DFT results

At the r²SCAN level, Rb4HCl3 [Cmmm] (remark: doubtful) shows a direction-averaged hole mass mh (harmonic mean) of 5.459 m₀.